Calculated properties

crystal, symmetry, case, functional, remark, result
regular Si-Si bond with an added H atom near the SiO₂/relaxed Si₀.₂₅Ge₀.₇₅(001) interface, -, "Si₀.₂₅Ge₀.₇₅ side of interface 2, d = 0.7 Å", DFT-r2SCAN, one site in one model; a metastable level in HSE06; the same calculation in HSE06 missed its lab check, +1/0 trap level above the Si₀.₂₅Ge₀.₇₅ valence band edge 0.23 eV
bromellite (BeO), -, "vacancy-Li pair (V_O–Li_Be), charge -1, atom: O with 3 Be at 1.58 Å and 1 Li at 1.83 Å, 1.8 Å from the defect", r²SCAN ΔSCF, such values missed their lab check, binding-energy shift of the O 1s photoemission peak from its position in the defect-free material -1.52 eV; initial-state O 1s binding-energy shift with respect to the pristine crystal -1.58 eV; screening contribution to the O 1s binding-energy shift with respect to the pristine crystal 0.06 eV
gas-phase dissociative electron attachment e⁻ + Si(SiMe3)F3 → SiF3⁻ + SiMe3, -, -, CCSD(T)//ωB97X-D3(BJ), not checked against measurements, thermodynamic energy threshold E_thr at 0 K 1.38 eV
the reaction Cu(dmap)2* → Cu(CH3N(CH3)CH2CH(CH2)O)(dmap)* + H* on Al-terminated θ-CuAl2(001) precovered with 16.4 H per nm², -, "1.83 nm² cell, dmap: 1-dimethylamino-2-propoxide", rev-vdW-DF2, "this method missed its lab check on clean surfaces' barriers; the surface itself rearranges; a bond is so stretched that an adsorbate may be little more than its pieces; the layer rearranges into a higher form than its reference, and a lower one may exist; an adsorbed state may be short-lived; it may split as it lands; the barrier may be far too high, as the path may not begin at the reactant's lowest pose; may include a further rebuilding of the surface", reaction barrier measured from the adsorbed reactant 3.45 eV
"Ge(100)-(2×1):H,OH with one of each on every dimer and all OH along the same edge of the row", -, "Ru atom (in HO4Ru; bonded to 4 O) of reacted RuO4 (turned into HO4Ru (with H from the slab, on Ge)), coverage = 0.78/nm2", PBEsol ΔSCF on r²SCAN+rVV10 geometries, "its lab check passed, but had no case like this; its calibration, in a metal, may not carry over; other products may be lower; less sure, as electrons probably drifted into a level that the hole pulls down; less sure for a transition metal in a compound", BE(Ru 3d5/2) relative to E_vac of the surface prior to adsorption (single-line experimental calibration) 286.82 eV
monoclinic HfO₂, P2₁/c, "La-In pair (La_Hf–In_Hf), charge -1, spin 1/2, about C1 symmetry, nucleus: Hf with 7 O at 2.05 to 2.21 Å, 2.18 Å from the atom with the most spin", DFT-HSE06, this charge is never the stable one, atomic spin population (Voronoi partitioning) -0.006 electrons; l = 1 component of the spin population in the atom's PAW sphere -0.001 electrons; Nd↑ − Nd↓ in the atom's PAW sphere -0.005 electrons
"amorphous mixed oxide of indium, gallium and zinc in the atomic proportions 1:4:1", -, "Ga atom (bonded to 4 O at 1.81 to 1.86 Å), quenched structure 4, no defects", LAK on r²SCAN geometries, such values missed their lab check; a learned potential made the glass, ⁷¹Ga C_Q -14.9 MHz
gas-phase ligand exchange between Ti(CH₃)Cl₃ and SiH(CH₃)₃ to form TiH(CH₃)Cl₂ and SiCl(CH₃)₃, -, -, transition-state theory with Eckart tunneling on PBE0-D3(BJ)//ωB97X-D3(BJ), not checked against measurements, log₁₀[k∞(100 °C)/(cm³ molec⁻¹ s⁻¹)] -28.0; log₁₀[k∞(200 °C)/(cm³ molec⁻¹ s⁻¹)] -25.3; log₁₀[k∞(300 °C)/(cm³ molec⁻¹ s⁻¹)] -23.6; log₁₀[k∞(400 °C)/(cm³ molec⁻¹ s⁻¹)] -22.3
"hydroxylated monoclinic ZrO2(001), with 7.5 bridging OH per nm²", -, "band of the Zr-O stretch of O bonded to Mo and Zr (one mode per cell) at the reacting site after the step O-H* + MoO2Cl2 → O-MoO2Cl* + HCl, 1.1 nm² cell", DFT-PBEsol, "not checked against measurements; the product may have lower forms; less sure, as it couples to atoms that were held; rough, from few k-points", IR band intensity per simulation cell (sum over both field directions parallel to the surface) 7.0 km/mol
amorphous In-Ga-Zn oxide (In:Ga:Zn = 10:1:1), -, "O atom (bonded to 4 In; 2.50 Å from the defect) at an O vacancy (charge +2; the missing O was bonded to 4 In; nearest metals In at 2.1 Å, In at 2.2 Å, In at 2.5 Å, In at 2.7 Å and In at 3.0 Å)", DFT-r2SCAN, "not checked against measurements; a learned potential made the glass; includes a lasting rearrangement of the glass; without the cell's charged background, about 0.2 eV higher per unit of positive charge; with the core hole its sign may differ", initial-state chemical shift of the O 1s binding energy from its mean in the defect-free film 0.55 eV; initial-state chemical shift of the O 1s XPS binding energy from the same atom's defect-free value 0.31 eV
molybdenum carbide Mo₂C, Pbcn, "migration of the O interstitial, along the [001] axis of most rapid transport, exposed to H₂O and H₂ at 1 bar each, treated as a dilute solid solution with no compound precipitation", r²SCAN+rVV10 + harmonic transition-state theory on rescaled r²SCAN geometries and vibrations, "not checked against measurements; the lowest interstitial has a host atom off its site, which may take a high barrier to reach; in the undisturbed crystal it would dissolve less, bind to vacancies more strongly and perhaps move faster; reaching this path from the most stable site may cost more", log10 permeability in atoms/(m·s) at 100 °C -15.2; log10 permeability in atoms/(m·s) at 400 °C 0.4; log10 permeability in atoms/(m·s) at 800 °C 7.8
Si-I, -, "Bi-vacancy complex (V_Si–Bi_Si), lowest formation energy configuration for each q", DD-r²SCAN, the spin is unsure, "defect relaxation volume in charge state +1 at EF = E_VBM 2.7 Å3; relaxation volume at charge +1, Fermi level at the bottom of the conduction band 0.0 Å3; min. slope of formation energy vs. (001) biaxial tensile strain across orientational variants of the defect, q = +1, EF = VBM -27 meV/%; maximum dE_f/dε over defect orientations for biaxial tensile strain in the (001) plane, q = +1, EF at the VBM -10 meV/%; strain sensitivity of the defect formation energy under [110] uniaxial tensile stress, signed minimum over orientations (q = +1, Fermi level at VBM) -64 meV/%; max. dE_f/dε over orientations (uniaxial stress ∥ [110], tensile ε > 0, q = +1, EF = E_VBM) 55 meV/%"
(101) surface of α-cristobalite SiO₂ with 4.9 Q³ silanols per nm², -, "reaction O-InMe2* + MeNH2 → O-InMe(NHMe)* + CH4 (co-reactant's ligand exchange; following O-H* + InMe3 → O-InMe2* + CH4; the grafted In is bonded to one O and one OH of the surface), in-plane supercell area of 1.63 nm²", rev-vdW-DF2//r²SCAN+rVV10, not checked against measurements, energy of the separated products relative to the separated reactants for the best site identified -0.62 eV
zinc-blende ZnTe, -, "zinc divacancy (V_Zn–V_Zn), lowest formation energy configuration for each q", DD-r²SCAN, the pair may not be bound; not checked against measurements, "defect relaxation volume in charge state -4 at EF = E_VBM -25.1 Å3; relaxation volume at charge -4, Fermi level at the bottom of the conduction band -92.7 Å3; min. slope of formation energy vs. (001) biaxial tensile strain across orientational variants of the defect, q = -4, EF = VBM 68 meV/%; maximum dE_f/dε over defect orientations for biaxial tensile strain in the (001) plane, q = -4, EF at the VBM 83 meV/%; strain sensitivity of the defect formation energy under [110] uniaxial tensile stress, signed minimum over orientations (q = -4, Fermi level at VBM) 34 meV/%; max. dE_f/dε over orientations (uniaxial stress ∥ [110], tensile ε > 0, q = -4, EF = E_VBM) 46 meV/%"
Mo(N(CH₃)₂)4 + CH₃ → Mo(CH₃NCH₂)(N(CH₃)₂)3 + CH₄ in the gas phase, -, -, ωB97M-V//ωB97X-D3(BJ), this method missed its lab check on transition metals' reaction enthalpies, enthalpy of reaction at 298 K -138.4 kJ mol⁻¹; ΔG of reaction at 100 °C and 1 bar -138.2 kJ mol⁻¹; ΔG of reaction at 200 °C and 1 bar -138.4 kJ mol⁻¹; ΔG of reaction at 300 °C and 1 bar -138.5 kJ mol⁻¹; ΔG of reaction at 400 °C and 1 bar -138.6 kJ mol⁻¹
the reaction Ir(MeCp)(cod)* → Ir(cod)* + (MeCp)* on Ir(211) precovered with 1.1 (MeCp) per nm², -, "1.82 nm² cell, cod: 1,5-cyclooctadiene", r²SCAN+rVV10//rev-vdW-DF2, "the same calculation in rev-vdW-DF2 missed its lab check on clean surfaces' barriers; an adsorbate's ring lies on the surface, and has nearly left its metal", reaction barrier measured from the adsorbed reactant 0.07 eV
gas-phase silylation Co(tmeda)Cl2 + SiHCl3 → Co(SiCl3)(tmeda)Cl + HCl, -, tmeda: tetramethylethylenediamine, ωB97M-V//ωB97X-D3(BJ), not checked against measurements, H(TS) − H(separated reactants) at 298 K on the quartet path 151.7 kJ mol⁻¹
"indium zinc oxide (amorphous, 5 In per 1 Zn)", -, "H atom (neighbours In at 1.79 Å (which has 5 O), In at 2.24 Å (6 O); nearest O at 2.31 and 2.54 Å) at interstitial H (charge -1; as H on metal; nearest metals In at 1.8 Å, In at 2.2 Å, In at 2.8 Å, In at 3.0 Å and In at 3.3 Å)", LAK on r²SCAN geometries, "such values missed their lab check, which had only other elements; a learned potential made the glass; the structure isn't a minimum in HSE06; usually not the lowest form at this charge", quadrupolar coupling C_Q(²H) 0.045 MHz; η (EFG) 0.43
silicon nitride cluster model SiF₃-NHSi(OH)₃ in the second intermediate state of its H₃PO₄-facilitated Si–N hydrolysis in water, -, "3 further explicit waters, etchant at 1 mol/L, associative path; at this point: adduct", B3LYP-D4/C-PCM, -, internuclear distance of the scissile Si–N bond to the leaving group 1.926 angstrom; length of the new Si-O bond 1.658 angstrom; angle between the newly formed bond and the leaving-group bond 90 degrees
amorphous Ru₇₀Ta₃₀ with one Ru atom replaced by Li, -, avg. over sites, DFT-r2SCAN, not checked against measurements; a learned potential made the glass, "ΔE_sub, reference: bulk Li, bulk Ru 0.56 eV"
β-Si₃N₄(0001) with 6.0 NH₂/nm² and 6.0 NH/nm², -, "band of the antisymmetric N-H stretch of NH2 bonded to Hf (the higher in wavenumber of 2 such; one mode per cell) at the reacting site after the step N-H* + N-Hf(NH2)3* → (N)2Hf(NH2)2* + NH3 (earlier: HfCl4 binds at N-H and loses Cl as HCl, then NH3 replaces the grafted group's Cl with NH2, releasing HCl (three times)), in-plane cell area of 1.5 nm²", rev-vdW-DF2, such values missed their lab check in r2SCAN+rVV10; the product may have lower forms, ν̃_harm 3490 cm-1
gas-phase reaction CH3C(CH3)NCHCH2 → CH3C(CH2)NCHCH2 + H, -, -, a collision-limit estimate on r²SCAN-D4//PBE0-D3(BJ) with Lindemann falloff, not checked against measurements, "lg(k_upper / s⁻¹) at 300 °C, 100 Pa of N₂ -13.8"
"indium gallium oxide (amorphous, 1 In per 2 Ga)", -, "Ga atom (bonded to 4 O; 2.54 Å from the defect) at an O vacancy (charge 0; the missing O was bonded to 1 In and 2 Ga; nearest metals Ga at 1.5 Å, In at 1.5 Å, Ga at 2.5 Å, Ga at 3.3 Å and In at 3.4 Å)", HSE06 on r²SCAN geometries, such values missed their lab check; a learned potential made the glass, ⁷¹Ga C_Q 32.3 MHz
crystalline GaSb (F-43m) containing 6.25 Zn_Ga impurities per hundred Ga sites (1.1×10²¹ cm⁻³), -, "periodic impurity array (q = 0), undoped r2SCAN+rVV10 latt. params., w/o SOC", LAK on r²SCAN geometries, not checked against measurements, "valence-band shift ΔEv relative to the undoped crystal, aligned at the host cores 0.125 eV; remaining spectral weight at the top of the valence band 98 %; fraction of the valence band edge state on zinc 2.2 %; CBM shift upon doping, with host-core alignment 0.121 eV; Bloch spectral weight of the CB edge 95 %; atom-projected weight of Zn at the conduction band edge EC 1.3 %"